Calculations on RhPd₂Pt₆ (C2/m) with r2SCAN meta-GGA yield a magnetic moment per atom of 0.00 μB per atom.

Calculations on UGeCl6 (R-3) with r2SCAN+U yield a magnetic moment per atom of 0.25 μB per atom.